Calculated properties

Compound & System & Method & Remark & Result \\
\hline
amorphous SiO2 with 4.1 OH per nm² & C atom (in a molecule with no bond to the surface; bonded to 3 H and C; one of 2 alike) of intact adsorbed acetylacetone (enol), coverage 0.69 per nm² & HSE06 ΔSCF on r2SCAN+rVV10 geometries & its lab check passed, but had no case like this; one small patch, and a learned potential made the glass; the surface is metastable, as it has a lower form & core-level C 1s binding energy (from the vacuum level of the adsorbate-free surface, calibrated to one measured line) 290.67 eV \\
pristine p(2×2)-reconstructed Si(100) with buckled dimers & C atom (bonded to 3 H and Pt; C-Pt 2.10 Å) of intact adsorbed Pt(MeCp)Me3, coverage 0.85 per nm² & r2SCAN ΔSCF on r2SCAN+rVV10 geometries & its lab check passed, but had no case like this; partly dissociated, with a bond stretched by over 18%; at best metastable, as a reacted form is lower; a charge-transfer final state, so the main line may lie higher & core-level C 1s binding energy (from the vacuum level of the adsorbate-free surface, calibrated to one measured line) 288.25 eV \\
gaseous N,N'-dimethyl-2,4-pentanediimine (enamine) (Hnacnac) & C atom (bonded to 3 H and C; C-C 1.50 Å), isolated molecule & HSE06 ΔSCF on r2SCAN+rVV10 geometries & - & core-level C 1s binding energy (from the vacuum level, calibrated to one measured line) 290.73 eV; core-level C 1s binding-energy shift (relative to C bonded to 4 H in gaseous CH4) -0.11 eV \\
bare alpha-Al$_{2}$O$_{3}$ (0001) & C atom (bonded to 3 C and Pt) of intact adsorbed Pt(MeCp)Me3, coverage 0.73 per nm² & r2SCAN ΔSCF on r2SCAN+rVV10 geometries & its lab check passed, but had no case like this & core-level C 1s binding energy (from the vacuum level of the adsorbate-free surface, calibrated to one measured line) 290.61 eV \\
a-HfO$_{2}$ (6.7 OH/nm²) & C atom (bonded to H and 3 F) of intact adsorbed CHF3, coverage 0.84 per nm² & r2SCAN ΔSCF on r2SCAN+rVV10 geometries & its lab check passed, but had no case like this; one small patch, and a learned potential made the glass & core-level C 1s binding energy (from the vacuum level of the adsorbate-free surface, calibrated to one measured line) 297.33 eV \\
Ru(0001) surface with a monolayer of hydrogen adsorbed at fcc hollow sites & C atom (in C4HF6; bonded to 2 F and C) of reacted hexafluorobutadiene (turned into C4HF6 (with H from the slab, on Ru)), coverage 0.99 per nm² & r2SCAN ΔSCF on r2SCAN+rVV10 geometries & its lab check passed, but had no case like this; other products may be lower & core-level C 1s binding energy (from the Fermi level, calibrated to one measured line) 288.25 eV \\
Ir(111) with a quarter monolayer of O adsorbed at fcc hollows in a (2×2) pattern & C atom (bonded to H, 2 C and Ru; one of 9 alike) of intact adsorbed RuCp2, coverage 0.98 per nm² & RPBE ΔSCF on r2SCAN+rVV10 geometries & its lab check passed, but had no case like this; partly dissociated, with a bond stretched by over 18%; the hole is probably overscreened in this small cell & core-level C 1s binding energy (from the Fermi level, calibrated to one measured line) 285.21 eV \\
Mo(110) (clean surface) & C atom (bonded to O and 2 C, and to Mo of the surface) of intact adsorbed acetylacetone (enol), coverage 0.89 per nm² & RPBE ΔSCF on r2SCAN+rVV10 geometries & its lab check passed, but had no case like this & core-level C 1s binding energy (from the Fermi level, calibrated to one measured line) 285.89 eV \\
pristine TiN (100) facet & C atom (bonded to 3 H and Al) of intact adsorbed AlMe3, coverage 0.86 per nm² & r2SCAN ΔSCF on r2SCAN+rVV10 geometries & its lab check passed, but had no case like this; the hole is probably overscreened in this small cell & core-level C 1s binding energy (from the Fermi level, calibrated to one measured line) 284.39 eV \\